Formula	Space group	Case	Functional	Remark	Ionization potential [eV]
Ca2NiRuO6	C2/m	(001) surface, ending in half a plane of Ni over O, from the bulk band edges	hybrid DFT (HSE06)	-	5.31
(100)-oriented natisite-type TiNa2GeO5 surface	-	terminated by half a plane of Na over O, from the bulk band edges	hybrid DFT (HSE06)	-	6.90
(001)-oriented 6-MnP4 surface	-	terminated by P over P and Mn, from the bulk band edges	hybrid DFT (HSE06)	-	5.86
(310)-oriented Fe4UP12 surface	Im-3	terminated by 2 P over U (out of UFe2), P, 2 P and 2 Fe, from the bulk band edges	DFT (r2SCAN)	-	4.64
(001)-oriented W2CuNdO8 surface	P-1	terminated by half a plane of Cu over O, from the bulk band edges	DFT (r2SCAN)	4f levels left out	6.23
(10-10)-oriented Rb3Sb2Br9 surface	P-3m1	terminated by 2 Br over RbSbBr, 2 Br and RbSbBr, from the bulk band edges	r²SCAN+rVV10	-	5.49
(100)-oriented BiCaO2F surface	P21/m	terminated by F over CaBi, from the bulk band edges	hybrid DFT (HSE06)	-	6.31
CaAl6(SO4)4(OH)12	R-3m	(0001) surface, ending in O (out of 4 O) over S, 3 O (out of 4 O) and 3 H, from the bulk band edges	hybrid DFT (HSE06)	-	10.05